Computed values

r2SCAN+rVV10 run on half-Heusler ZrNiSn, (210)-oriented surface, nonmagnetic calculation finished: E_surf = 2.36 J/m²
r2SCAN+rVV10 run on Sc3MgAu4 in R-3m, (10-10) surface finished: E_surf = 1.52 J/m²
r2SCAN+rVV10 run on Zn4TeS3 in #215, (100)-oriented surface finished: E_surf = 0.71 J/m²
r2SCAN+rVV10 run on Mg2ZnS3 in #36, (010)-oriented surface finished: E_surf = 0.68 J/m²
r2SCAN run on AgOF in #14, (101)-oriented surface (remark: may be polar) finished: E_surf = 0.36 J/m²
r2SCAN+rVV10 run on Hg3BeSe4 in #121, (102)-oriented surface finished: E_surf = 0.37 J/m²
r2SCAN+rVV10 run on BeSnAsP in #9, (20-1)-oriented surface finished: E_surf = 1.06 J/m²
r2SCAN run on NaBa4Cd3 in Pmmm, (001) surface finished: E_surf = 0.39 J/m²
r2SCAN+U run on Mn3WO6 in R-3, (21-34) surface finished: E_surf = 0.97 J/m²
r2SCAN run on TiV2Mo3B4 in #38, (131)-oriented surface finished: E_surf = 3.36 J/m²
r2SCAN run on CaBi2Ta2O9 in #36, (111)-oriented surface finished: E_surf = 1.01 J/m²
r2SCAN+rVV10 run on CsAuTe in #51, (011)-oriented surface finished: E_surf = 0.29 J/m²
r2SCAN run on Li2Ca2Cu15 in #166, (10-10)-oriented surface finished: E_surf = 1.40 J/m²
r2SCAN run on CuMg2GaS4 in #31, (120)-oriented surface finished: E_surf = 0.57 J/m²
r2SCAN run on InGaO2 in #46, (011)-oriented surface finished: E_surf = 0.62 J/m²
r2SCAN run on δ-Ce11O20, (01-3)-oriented surface finished: E_surf = 0.83 J/m²
r2SCAN run on Hf4CN in #164, (0001)-oriented surface finished: E_surf = 1.96 J/m²
r2SCAN+rVV10 run on Li2SnSe3 in #9, (110)-oriented surface finished: E_surf = 0.42 J/m²
r2SCAN run on Fe2Ni in #63, (021)-oriented surface finished: E_surf = 2.60 J/m²
r2SCAN+rVV10 run on HfTe4Cl6 in #2, (101)-oriented surface finished: E_surf = 0.21 J/m²
r2SCAN+rVV10 run on TaRu2 in #62, (111)-oriented surface finished: E_surf = 3.35 J/m²
r2SCAN run on Tl2PbO4 in #227, (211)-oriented surface (remark: may be polar) finished: E_surf = 0.58 J/m²
r2SCAN run on Ho2Al2Ge3 in #12, (311)-oriented surface finished: E_surf = 0.90 J/m²
r2SCAN run on Ho2Ir2Si in C2/c, (11-1) surface finished: E_surf = 1.40 J/m²
r2SCAN+rVV10 run on pilsenite (Bi4Te3) in R-3m, (10-14) surface finished: E_surf = 0.50 J/m²
r2SCAN run on ErAl3(BO3)4 in #155, (10-11)-oriented surface finished: E_surf = 1.05 J/m²
r2SCAN run on MgTiN2 in P2/c, (10-1) surface finished: E_surf = 1.21 J/m²
r2SCAN run on SrGa2S4 in #70, (001)-oriented surface finished: E_surf = 0.53 J/m²
r2SCAN+U run on NiS3O9 in #9, (31-2)-oriented surface (remark: may be polar) finished: E_surf = 0.41 J/m²
r2SCAN+rVV10 run on PdTeCl2 in P-1, (11-1) surface finished: E_surf = 0.26 J/m²
r2SCAN+rVV10 run on Sc2SbTe in #194, (10-12)-oriented surface finished: E_surf = 1.01 J/m²
r2SCAN+rVV10 run on HfTiN2 in #123, (110)-oriented surface finished: E_surf = 1.86 J/m²